DFT results

TlRbLa2O4 [P-6m2, no. 187] | PBEsol | formation energy -2.50 eV/atom
NbFeNi [Pma2, no. 28] | r²SCAN | formation energy -0.08 eV/atom
CsBiCl6 [R-3m] | r²SCAN | formation energy -1.11 eV/atom
Ti2MnCoSb2 [R3m] | LDA (remark: doubtful: it includes the strain energy of another functional's geometry) | formation energy -0.39 eV/atom
CoNiAl2 [Fm-3m, no. 225] | PET-OMat-S (machine-learned potential) | formation energy -0.60 eV/atom
CdScSbS [R3m] | HSE06 (remark: doubtful: it includes the strain energy of another functional's geometry) | formation energy -0.73 eV/atom
Na2ZnSiSe4 [I-42m, no. 121] | PBEsol | formation energy -0.70 eV/atom
W2FePt9 [P4/mmm, no. 123] | PBEsol | formation energy -0.16 eV/atom
Ti2I3Br3 [Amm2, no. 38] | HSE06+D3(BJ) (remark: doubtful: it includes the strain energy of another functional's geometry) | formation energy -1.41 eV/atom
KHgTe [C2/m, no. 12] | MACE-MPA-0 (machine-learned potential) | formation energy -0.62 eV/atom
VRu2Ga [P42/mmc, no. 131] | vdW-DF-cx (remark: doubtful: it includes the strain energy of another functional's geometry) | formation energy -0.39 eV/atom
MnRh2Al4 [P4/mmm, no. 123] | r²SCAN+rVV10 | formation energy -0.76 eV/atom
Bi2TaVO8 [P2/c, no. 13] | r²SCAN | formation energy -2.21 eV/atom
TiNi5 [F-43m, no. 216] | AM05 (remark: doubtful: it includes the strain energy of another functional's geometry) | formation energy -0.24 eV/atom
C18H12AgS12 [P-1, no. 2] | HSE06+D3(BJ) | formation energy 0.07 eV/atom
TiMo4 [C2/m, no. 12] | MACE-MPA-0 (machine-learned potential) | formation energy -0.11 eV/atom
Fe2MnNiGe8 [Immm, no. 71] | HSE06 (remark: doubtful: it includes the strain energy of another functional's geometry) | formation energy 0.30 eV/atom
Be4ZnS5 [I-4m2, no. 119] | mBEEF (remark: doubtful: it includes the strain energy of another functional's geometry) | formation energy -1.11 eV/atom
Zr3VC3N [R3m] | r²SCAN+D3(BJ) | formation energy -1.17 eV/atom
TiSSe [C2, no. 5], C2 order | vdW-DF-cx (remark: doubtful: it includes the strain energy of another functional's geometry) | formation energy -0.98 eV/atom
CsRb2Au3Sb2 [R-3m, no. 166] | HSE06 | formation energy -0.53 eV/atom
Lu2SnTe [I-42d, no. 122] | WC (remark: doubtful: it includes the strain energy of another functional's geometry) | formation energy -0.34 eV/atom
Zn3HgS3Se [Amm2] | HSE06 | formation energy -0.73 eV/atom
Rh5GaP [P4/mmm, no. 123] | HSE06 | formation energy -0.63 eV/atom